Simulation summary

Au$_3$AgZn$_4$ in R-3m, +3.38% shear deformation between [0001] and [11-20] by PBEsol → lowest optical phonon at the zone centre (negative if imaginary) 42.66 cm⁻¹